Computed values

Calculations on hexagonal Hf₄InGaC₂ in P6̄m2, no. 187 (spin-orbit: if heavy) with the Boltzmann equation for a metal (on r2SCAN's electron-phonon coupling, with PBEsol's spin-orbit correction) yield a phonon contribution to the electrical resistivity at 300 K of 16.42 μΩ-cm, a minimum over directions of the phonon-limited resistivity ρ at 300 K (r2SCAN, with SOC correction if any) of 11.53 μΩ-cm, a resistivity along the most resistive direction divided by that along the least resistive (r²SCAN, any spin-orbit correction included) of 9.38, an electron mean free path λ at 300 K (r2SCAN, with any SOC correction) of 12.2 nm, a Drude momentum relaxation time of electrons at 300 K in r2SCAN, with any spin-orbit coupling correction included of 18.0 fs and a line resistivity at 8 nm linewidth and 300 K (square cross-section, r2SCAN with any spin-orbit coupling correction) of 20.1 μΩ-cm.
Calculations on hexagonal InTi₃N₂ in P6₃/mmc, no. 194 with r²SCAN yield a mass density of 6.26 g/cm^3, an energy relative to competing phases of 19 meV atom⁻¹, an atomization energy per atom of 5.78 eV/atom and a DOS(EF) of 0.54 per eV per atom.
With an optimally tuned hybrid with spin-orbit coupling, we obtain for chalcopyrite MgSnAs₂ a theoretical VBM–CBM gap of 1.3 eV.
With linear response in r2SCAN, we obtain for Ba9O8 in I4/mmm (spin-orbit: if heavy) a total EPC strength of 0.26.
Calculations on InGa3As4 in P-43m with r²SCAN yield a cell volume per atom of 24 Å^3/atom.
With r²SCAN, we obtain for orthorhombic Sc₃TaN₄ (201) in Cmmm, no. 65 a surface energy σ of 1.5 J/m2.
With r2SCAN+U, we obtain for rhombohedral Cs₂HfMo₃O₁₂ in R32, no. 155 a bulk elastic modulus of 78 GPa.
Calculations on rhombohedral Sc₂Mg₃Ga₆Al₉ in R3̄m, no. 166 with r2SCAN, for the best-conducting or the mean polarisation yield a lowest plasmon energy (best-conducting or mean polarization) of 14.94 eV.
Calculations on trigonal CaGa₂Al₂As₄ in P3̄m1, no. 164 with r²SCAN yield an E_form of -0.7 eV/atom.
Calculations on Ge2Te3 in R-3 with HSE yield a theoretical min. direct gap of 1.76 eV.
Calculations on tetragonal MnCo₃ (102) in P4/mmm, no. 123 with r²SCAN yield a work function Φ of 4.6 eV.
With r²SCAN, we obtain for rhombohedral molybdenum difluoride dioxide in R32, no. 155 a net magnetic moment μ of 0.0 Bohr magnetons per atom.